First-principles data

Q: What does r2SCAN give for InGaSbAs [No. 8] (at p = 0.5 GPa)?
A: The longest distance from Ga to its first shell of neighbours is 2.711 Å and the change in volume is -0.903 %.

Task: estimate the r2SCAN result for Zr3Ga3Al2 [No. 47] (biaxial ε_∥ = +0.75%, (100) plane).
Answer: longest distance from Ga to its first shell of neighbours 3.195 Å and strain normal to the (100) plane -0.573 %

Task: estimate the HSE06 result for In6Al3GaP10 [No. 6] (biaxial ε_∥ = -1.5%, (100) plane).
Answer: longest distance from Ga to its first shell of neighbours 2.450 Å and strain normal to the (100) plane 0.944 %

Task: estimate the r2SCAN result for InGaAl2P2SbAs [No. 8] (biaxial ε_∥ = -3%, (010) plane).
Answer: longest distance from Ga to its first shell of neighbours 2.541 Å and strain normal to the (010) plane 2.194 %

Task: estimate the r²SCAN+D3(BJ) result for C2H12Ga2N2 [No. 14] (at p = 2 GPa).
Answer: longest distance from Ga to its first shell of neighbours 1.573 Å and change in volume -12.10 %

Q: What does r2SCAN give for HfCuGa2 [No. 63] (at p = 2 GPa)?
A: The longest distance from Ga to its first shell of neighbours is 3.228 Å and the change in volume is -1.494 %.

Q: What does HSE06+D3 give for Sb2Ga2SSe5 [No. 8] (ε_[001] = +0.75%, uniaxial)?
A: The longest distance from Ga to its first shell of neighbours is 2.634 Å and the mean transverse strain is -0.116 %.

Task: estimate the r2SCAN result for AgCd2GaSe4 [No. 8] (biaxial ε_∥ = -1%, (010) plane).
Answer: longest distance from Ga to its first shell of neighbours 2.547 Å and strain normal to the (010) plane 1.126 %

Task: estimate the HSE06 result for In3GaAl2As6 [Cm] (+2.4% biaxial strain in the (001) plane).
Answer: longest distance from Ga to its first shell of neighbours 2.526 Å and strain normal to the (001) plane -1.919 %

Task: estimate the HSE06 result for In3Ga3NP4As [No. 1] (biaxial ε_∥ = +0.75%, (010) plane).
Answer: longest distance from Ga to its first shell of neighbours 2.416 Å and strain normal to the (010) plane -0.543 %

Task: estimate the HSE06 result for Ga2TaSbO8 [No. 65] (at p = 6 GPa).
Answer: longest distance from Ga to its first shell of neighbours 1.989 Å and change in volume -2.659 %

Q: What does r2SCAN give for Ni3Cu2Ga [Cmmm] (+1% uniaxial strain along [001])?
A: The longest distance from Ga to its first shell of neighbours is 2.600 Å and the mean transverse strain is -0.457 %.